| Compound | Symmetry | System | Functional | Remark | Result |
|---|---|---|---|---|---|
| CaYSc2Se4 | P2/m | neutral Y-on-Ca antisite, 32-atom cell | r2SCAN | - | avg. 1NN radial relaxation around the defect (+ outward, − inward) -0.008 Å; displacement d_max of the most displaced host atom 0.054 Å |
| Cs2HgClBr3 | Immm | (100) surface, 8.2 Å film | r2SCAN | - | ionisation energy 5.43 eV |
| Rb2MgZn2Se4 | C2/m | (010) surface, 4.0 Å film | PBEsol | - | E_surf 0.40 J/m² |
| LaPt4CuGa2 | R-3m | Zn_Ga, 1 in 8 | optB88-vdW | doubtful: it includes the strain energy of another functional's geometry | ΔE_sub 0.42 eV |
| CoTeI | C2/m | sheet, 1 layer | rVV10 | - | calculated E_g 0.67 eV |
| Mg3Sc4Hf | P4/mmm | Sc_Mg^0 (site 1 of 2), 32-atom cell, from the pure elements | r2SCAN-L | doubtful: it includes the strain energy of another functional's geometry | defect formation enthalpy ΔH_f 0.33 eV |
| MgZrTa2O8 | P2 | N substituting for O (site 2 of 4), 1 in 16 | r2SCAN | doubtful: differences from other cells or methods may come from unequal k-meshes, smearings or other settings | maximum local spin moment 0.666 μB |
| SrCa3Rh | P-1 | neutral Ca vacancy (10-fold site), 30-atom cell, from the pure elements | PBEsol | - | defect formation enthalpy ΔH_f 1.61 eV |
| Sn2TeS6 | P-31m | sheet, 2 layers | HSE06+D3 | - | calculated E_g 1.68 eV |
| CoPdNi3 | Cm | - | PET-OMat-S (machine-learned potential) | - | lowest optical-branch frequency at the BZ center (negative for an imaginary mode) 132.0 1/cm |
| V5Mo3 | P4/mmm | (110) surface, 4.3 Å film | r2SCAN | - | mean distance to the closest neighbouring atom 2.434 Å; vertical distance between the film's topmost and bottommost nuclei 2.187 Å; minimum interatomic distance 2.408 Å |
| Pt3NiO8 | R-3m | - | r2SCAN+rVV10 | - | a-axis lattice constant 6.069 Å; unit cell dimension c 12.78 Å; density 9.432 g/cc; mean distance to the closest neighbouring atom 1.949 Å; mean interlayer d-spacing 4.261 Å |
| ordered Hf0.5Zr0.5Ni2Cu3 | Immm | - | MACE-MPA-0 (machine-learned potential) | - | polycrystalline shear modulus in the Voigt-Reuss-Hill approximation 66.02 GPa; E_VRH 173.6 GPa; highest zone-center phonon frequency of the computed cell 342.2 1/cm; mixing energy relative to ZrNi2Cu3 and HfNi2Cu3 in the P6/mmm structure 0.107 meV/atom; Poisson's ratio from the Hill-averaged bulk and shear moduli 0.315; longitudinal wave velocity of the polycrystalline aggregate 5.166 km/s |
| FePtCu | Imm2 | (100) surface plane, 5.4 Å film | HSE06 | - | calculated E_g 0.00 eV |
| BaPtAuBiSb | P21/m | (010) surface, 7.2 Å film | r2SCAN | - | mean distance to the closest neighbouring atom 2.876 Å; vertical distance between the film's topmost and bottommost nuclei 5.366 Å; minimum interatomic distance 2.572 Å |
| Rb3PoH | R-3m | O_i^0, 35-atom cell, from the pure elements | r2SCAN | - | defect formation enthalpy ΔH_f -0.09 eV |